1. MgHgO2 (magnesium mercury oxide) in R-3m, rhombohedral: B3LYP calculated minimum vertical gap between the valence and conduction bands 4.16 eV, calculated band gap including spin-orbit coupling 3.63 eV, calculated density 7.70 g/cm³, ΔE vs. competing phases 13 meV/atom
2. Sc-Ru-In compound Sc6Ru5In in Immm, orthorhombic: r²SCAN modulus of rigidity (G) 62 GPa, Young's modulus 161 GPa
3. TiNbC (titanium niobium carbide) in P3m1, trigonal, (0001) facet: the study of adsorption in HSE06 (starting from r²SCAN's structures) HSE06 adsorption energy of H -1.434 eV
4. CuCd2GaTe4 (copper cadmium gallium telluride) in I-42m, tetragonal, temperature: 300, carriers: holes, doping: 19: phonons at Γ and the response to a field (r²SCAN+rVV10) static dielectric constant used in AMSET 12.1, effective polar phonon frequency in energy units 20 meV
5. Mn-Fe-Sn compound Mn2FeSn3 in Cmmm, orthorhombic: r²SCAN modulus of rigidity (G) 49 GPa, Young's modulus 121 GPa
6. Mg2ZnAs2 (magnesium zinc arsenide) in P3m1, trigonal: the study of doping limits (r²SCAN, against HSE06's band edges) E_C − E_F at the n-type doping limit 0.20 eV, p-type Fermi level limit above E_v -0.38 eV, higher of the two doping limits, each measured into the gap from its band edge 0.20 eV
7. In2HfF6 (indium hafnium fluoride) in P-3m1, trigonal: r²SCAN calculated density 4.56 g/cm³, ΔE vs. competing phases 27 meV/atom, cohesive energy E_c 4.90 eV per atom
8. La3MoO6 (lanthanum molybdenum oxide) in R-3, rhombohedral, (21-31) facet: r²SCAN+U IP 3.63 eV
9. Sr3BiO6 (strontium bismuth oxide) in R-3, rhombohedral: r²SCAN maximum atomic magnetic moment μ_max 0.17 μ_B, magnetization 0.07 T, absolute value of the spin polarization at E_F 100 %, min(E_non-FM) − E_FM 12 meV per magnetic atom
10. Mg8Hg3RuS12 (magnesium mercury ruthenium sulfide) in P1, triclinic: r²SCAN total magnetic moment per atom 0.00 μB per atom
11. CaSn3Te4 (calcium tin telluride) in R-3m, rhombohedral: r²SCAN+rVV10 E_form -0.66 eV per atom
12. potassium tetraselenoantimonate (K3SbSe4) in I-43m, cubic: r²SCAN+rVV10 calculated density 3.70 g/cm³, ΔE vs. competing phases -29 meV/atom, cohesive energy E_c 3.07 eV per atom